Formula  System  Theory  Remark  ¹¹⁵In nuclear quadrupole coupling constant (C_Q) [MHz]
amorphous InGaZnO4 cooled from the melt at 270 K/ps  In atom (bonded to 5 O; to 6 O without the defect; 2.58 Å from the defect) at an O vacancy holding one H (charge +1; as H on metal; the missing O was bonded to 2 In and 1 Ga; nearest metals Ga at 1.9 Å, In at 2.3 Å, In at 2.6 Å, Zn at 2.8 Å and In at 3.1 Å)  HSE06 on r²SCAN geometries  such values missed their lab check, which had only other elements; a learned potential made the glass  292